Computed values

TlGa$_{2}$TeCl$_{5}$ in P-1 by HSEsol => calculated band gap 3.82 eV
Pb$_{2}$ZrSnO$_{6}$ in R3 by r2SCANh => volume 14.0 Å³ per atom
Sr$_{4}$V$_{3}$TcO$_{12}$ in Im-3m by r2SCAN+U => formation energy -2.84 eV per atom
Co$_{2}$Se$_{3}$S in R-3 by r²SCAN => largest atomic moment 1.21 μB, magnetisation 0.24 T, size of the spin polarisation at Fermi level 100 %, lead of parallel spins over the best other order 71 meV per magnetic atom
iron monoxide in P2$_{1}$/m by r2SCAN+U => formation energy -1.40 eV per atom; vs observed: FeO (wustite, Fm-3m): formation enthalpy -272 kJ/mol (298 K)
TlNdSe$_{2}$ in R-3m by HSE06+D3 => volume 29.3 Å³ per atom
LaCrC$_{2}$ in Amm2, double counting: fixed, kelvin: 600 by PBEsol+DMFT at 600 K with a fixed double counting, paramagnetic => paramagnet's gap by DMFT 0.0 eV, mass enhancement by DMFT 3.2, electronic heat capacity coefficient γ by DMFT, per formula unit 31.3 mJ/(mol K²), lasting local moment by DMFT 1.7 μB, instantaneous local moment by DMFT 2.57 μB
C14 LuRu$_{2}$ by r²SCAN => volume 17.0 Å³ per atom
Mn2GeN3 in Cmc21 by r²SCAN => volume 11.7 Å³ per atom
YNiO3 in Pm-3m by PBE+U => formation energy -2.14 eV per atom
LiAl(PO4)F in P-1 by r²SCAN => volume 9.9 Å³ per atom
calcium diiodide in P-3m1 by r2SCAN+rVV10 => density 4.05 g/cm³, cohesive energy 3.56 eV/atom; vs observed: density 3.96 g/cm³ (hexagonal), cohesive energy 227.5 kcal/mol (298 K)
dichromium pentafluoride in Imma by r2SCAN+U (remark: the magnetic order is undecided) => magnetic moment 0.00 μB per atom
Cs$_{3}$Co$_{2}$(ClO$_{4}$)Cl$_{6}$ in Cmm2 by r2SCAN+U+rVV10 => energy above competing phases 25 meV/atom
BaCu2ThTe4 in C2/m by GGA-PBEsol => volume 30.3 Å³ per atom
Lu(SeO$_{3}$)F in P2$_{1}$/m by r²SCAN => formation energy -2.54 eV per atom
KLiFe$_{2}$O$_{4}$ in P2$_{1}$ by r²SCAN => volume 14.5 Å³ per atom
Al$_{3}$CrO$_{6}$ in C2/m by r2SCAN+U => volume 9.5 Å³ per atom
Fe$_{5}$TiS$_{8}$ in R-3m by r²SCAN => density 3.93 g/cm³, energy above competing phases 25 meV/atom, cohesive energy 4.41 eV/atom, states at Fermi level 0.70 per eV per atom
Sr$_{5}$CaSn$_{3}$ in P3m1 by HSE => calculated band gap 0.91 eV
MnInO3 in P63cm by r2SCAN+U => volume 11.6 Å³ per atom
delafossite CuGaO2 in R-3m by r²SCAN => magnetic moment 0.00 μB per atom
CeOs$_{3}$B$_{2}$ in P6/mmm, compare: mixture by RPBE against the same mixture => energy in RPBE above the mixture of its competing phases 41 meV per atom
Rb$_{2}$CO$_{2}$(C$_{2}$O$_{4}$) in P2/m by r²SCAN => volume 17.2 Å³ per atom